Within rev-vdW-DF2, a two-dimensional crystal of PtPdTe3S (P3m1) (1-layer) (remark: doubtful: the average over energy may be far from the value at the Fermi level itself, and can even change the other way) is found to have a DOS near E_F (about ±0.2 eV) of 0.580 states/eV per atom. The (001) face of CrB-type YSi (Cmcm) (17.1 Å thin film) was studied in DFT-r2SCAN, where its DOS near E_F (about ±0.2 eV) equals 0.525 states/eV per atom.